Simulation summary

| compound | symmetry | method | result |
|---|---|---|---|
| TlGeVI6 | P312, trigonal | r2SCAN+U+rVV10 | average Tl Bader charge 0.61 e; average Ge Bader charge 0.80 e; average V Bader charge 1.30 e; average I Bader charge -0.45 e |
| FeTiSbO6 | P-31c | DFT-HSE06 | computed smallest valence-to-conduction band separation at the same k-point 3.40 eV; computed Eg^SOC 3.37 eV |